When a chemically disordered alloy of Sr2V0.733Rh0.267O4 (I4/mmm) is calculated with HSE06, the computed energy gap is 1.51 eV.